{"compound": "Gd2MgO4", "space_group": "Pnma", "method": "the learned potential PET-OMATPES, at its own relaxed structure and not DFT's", "volume in a learned potential, at its own relaxed structure [Å³ per atom]": 12.51, "formation energy in a learned potential, at its own relaxed structures [eV per atom]": -3.372, "energy above rivals in a learned potential, at its own relaxed structures [meV per atom]": 146}
{"compound": "ScMgNi5", "space_group": "P1", "method": "r2SCAN", "energy above competing phases [meV/atom]": 21}
{"compound": "ScCoNi3As4", "space_group": "Pm", "method": "r2SCAN+rVV10", "density [g/cm³]": 7.33, "energy above competing phases [meV/atom]": 84, "cohesive energy [eV/atom]": 4.52, "states at Fermi level [per eV per atom]": 0.47}
{"compound": "Cs2Mn3S4", "space_group": "Ibam", "method": "r2SCAN", "largest atomic moment [μB]": 4.13, "magnetisation [T]": 0.00, "lead of parallel spins over the best other order [meV per magnetic atom]": -273}
{"compound": "(10-10)-oriented BaCO3 surface", "space_group": "P-62m", "method": "r2SCAN", "surface energy [J/m²]": 0.2}
{"compound": "PdCrSe3", "space_group": "P-1", "method": "r2SCAN+rVV10", "density [g/cm³]": 6.59, "energy above competing phases [meV/atom]": 32, "cohesive energy [eV/atom]": 3.82, "states at Fermi level [per eV per atom]": 0.37}
{"compound": "Li2BON", "space_group": "Pmmn", "method": "r2SCAN", "theoretical band gap [eV]": 4.1}
{"compound": "Cu2S", "space_group": "Cmcm", "system": "without spin polarization", "method": "r2SCAN+rVV10", "density [g/cm³]": 5.58, "cohesive energy [eV/atom]": 3.97, "states at Fermi level [per eV per atom]": 0.035, "experimental value": "Cu2S (chalcocite, orthorhombic): density 5.6 g/cm³; Cu2S (phase not stated): cohesive energy 3.55 eV per atom (heats of formation)"}